| Formula | Symmetry | System | Theory | Remark | Result |
|---|---|---|---|---|---|
| ZnCu2GeSe4 | I-4 | - | SOGGA | - | median energy of optical transitions 2.589 eV |
| cadmium diarsenide (CdAs2) | I4122 | - | r2SCAN | - | median energy of optical transitions 3.331 eV |
| CuNbO3 | P21/c | -0.8% biaxial strain in the (100) plane | r2SCAN | - | median energy of optical transitions 3.442 eV; strain energy 0.840 meV atom⁻¹; half-trace of the in-plane stress tensor (compression negative) -1.307 GPa |
| Ba2MgSeO6 | Fm-3m | (001)-plane biaxial strain: +1.2% | r2SCAN | - | median energy of optical transitions 9.893 eV; strain energy 1.936 meV atom⁻¹; half-trace of the in-plane stress tensor (compression negative) 2.254 GPa |
| Ga6As3P2Sb | Cm | +1% uniaxial strain parallel to [001] | r2SCAN | - | median energy of optical transitions 3.507 eV; strain energy 0.794 meV atom⁻¹; σ (uniaxial, tension positive) 1.231 GPa |
| In3Al2Sb5 | R3m | - | r2SCAN | - | median energy of optical transitions 3.462 eV |
| SrCaAl2O5 | Cm | - | r2SCAN | - | median energy of optical transitions 11.14 eV |
| K2MgCl2I2 | I4/mmm | at 1.5 GPa | r2SCAN | - | median energy of optical transitions 8.746 eV |
| Cs6OTe2 | P-3m1 | at 0.5 GPa | mTASK | - | median energy of optical transitions 8.257 eV |
| CuHg2AlTe4 | Pmn21 | - | mBJ | - | median energy of optical transitions 3.783 eV |
| LaInS3 | Cmc21 | - | rev-vdW-DF2 | - | median energy of optical transitions 5.033 eV |
| Sb2O3 | C2/m | - | r²SCAN+D3(BJ) | - | median energy of optical transitions 5.479 eV |
| Pb3SeTe2 | I4/mmm | - | MGGAC | - | median energy of optical transitions 2.880 eV |
| W3MoO12 | I4mm | +2.4% uniaxial strain parallel to [100] | TASK | - | median energy of optical transitions 5.191 eV |
| As4PbS8 | F-43m | at a pressure of 4.5 GPa | TASK | doubtful: so small a gap may close between the k-points | median energy of optical transitions 4.038 eV |
| cubic CaTiO3 | Pm-3m | - | PBEsol | - | median energy of optical transitions 5.667 eV |
| pyrochlore bismuth pyrostannate | Fd-3m | -2% uniaxial strain parallel to [110] | r2SCAN | - | median energy of optical transitions 6.628 eV; strain energy 3.806 meV atom⁻¹; σ (uniaxial, tension positive) -4.310 GPa |
| Mg2Ge5ZnO8 | P4mm | at a pressure of 0.5 GPa | rev-vdW-DF2 | - | median energy of optical transitions 5.043 eV |
| BaCaMg4As4 | Cmmm | - | HSE06+BSE | - | median energy of optical transitions 3.595 eV |
| 4H-tin(IV) sulfide | - | +1% uniaxial strain parallel to [11-20] | r²SCAN+D3(BJ) | - | median energy of optical transitions 5.832 eV; strain energy 0.834 meV atom⁻¹; σ (uniaxial, tension positive) 1.187 GPa |
| Cu2InAlSe4 | Fmm2 | - | HSE06 | - | median energy of optical transitions 5.658 eV |
| Hg2GeSe4 | I-42m | - | MS0 | - | median energy of optical transitions 3.750 eV |
| BaSrBi2O6 | Cm | - | MS1 | - | median energy of optical transitions 1.585 eV |
| In2PbZrO6 | R3 | on the lattice of Sc2PbZrO6 | PBEsol | - | median energy of optical transitions 6.592 eV |